MnFe2PdNi2 (space group P4mm) by PBEsol => magnetic moment 1.8 μ_B/atom
NiRu4Y5(101) surface (space group P4/mmm, #123), 9.9-Å-thick slab by HSE06 => work function Φ 3.2 eV
AlAs5B4InSb (space group Cm, #8) by BEEF-vdW (remark: doubtful) => density of states within about 0.4 eV of the Fermi energy 0.174 states/eV per atom
pyrite-type lead(IV) oxide, substitutional Ru impurity at the Pb site (Ru_Pb), 1 out of 8 by PBEsol (remark: doubtful: the moment doesn't fit the electron count, so bands are partly filled on this k-mesh) => M_tot per cell 2.469 μ_B, maximum local spin moment 1.302 μ_B
Mg2Cd2Zn3O7 (space group R3m), neutral Mg vacancy (site 1 of 2), 42-atom cell, from the pure elements by r2SCAN => formation enthalpy 8.7 eV
Ga6SeTe5, substitutional Ge impurity at the Ga site (Ge_Ga) (site 2 of 6) in a sheet, 1 out of 18 by r2SCAN => lattice constant a 4.099 angstrom, unit cell dimension b 23.33 angstrom, out-of-plane distance between the outermost atoms 5.244 angstrom, mean distance between the dopant and its 4 nearest neighbours 2.604 angstrom, relative change in area per atom 0.995 %
CoMnNi6 (space group C2/m, #12), neutral Co on the Mn site (Co_Mn), 32-atom simulation cell by r2SCAN => average nearest-neighbor outward relaxation at the defect site -0.030 angstrom, maximum change in position of a host atom 0.040 angstrom
BiCsRbTl, (010) film, approximately 9 Å thick, indexed in the ordered unit cell, with Na on the outermost Rb sites by TM => ionisation energy 2.1 eV